Calculated properties

- MgCr$_{5}$Te$_{8}$ in F$\bar{4}$3m, #216: HSE06 hybrid DFT magnetic moment 1.14 μB per atom
- CoPt$_{2}$Zn in P4mm, #99: r2SCAN meta-GGA magnetic moment 0.51 μB per atom
- FeTeCl$_{7}$ in P1, #1: r2SCAN meta-GGA magnetic moment 0.56 μB per atom
- Zr4Ir2Co in R-3m, +2% biaxial strain in the (0001) plane: DFT (PBEsol) magnetic moment 0.14 μB per atom
- PtVSe2Te2 in No. 8, spins parallel: HISS magnetic moment 0.16 μB per atom
- Fe2Mn3Pt2Ni in Pmm2, +3% biaxial strain in the (001) plane: r2SCAN meta-GGA magnetic moment 2.17 μB per atom
- CuV$_{2}$O$_{6}$ in P$\bar{1}$, #2, (001) plane strained biaxially by -2.4%: HSE06 hybrid DFT magnetic moment 0.11 μB per atom
- Pb$_{2}$FeTaO$_{6}$ in Pmm2, #25: r2SCAN meta-GGA (remark: not the ground state) magnetic moment 0.50 μB per atom
- KRbMnF5 in Pmmm: DFT (PBEsol) magnetic moment 0.50 μB per atom
- Fe$_{3}$Co$_{2}$ in P$\bar{3}$m1, #164: PBEsol+SOC magnetic moment 2.26 μB per atom
- SrMnTeO6 in P312: TASK magnetic moment 0.33 μB per atom
- Mn$_{3}$GeSn$_{2}$ in P6/mmm, #191, FM state: DFT (PBEsol) magnetic moment 1.06 μB per atom
- Co2AlCu in P4mm: DFT-LDA magnetic moment 0.60 μB per atom
- Mg$_{2}$BeCo$_{5}$B$_{2}$ in P4/mbm, #127: DFT (PBE) magnetic moment 0.00 μB per atom
- Mn2CoSi3 in Cmmm, +1.5% uniaxial strain along [100]: DFT (PBEsol) magnetic moment 0.00 μB per atom
- Rb2MoOCl5 in I4mm: HLE17 magnetic moment 0.11 μB per atom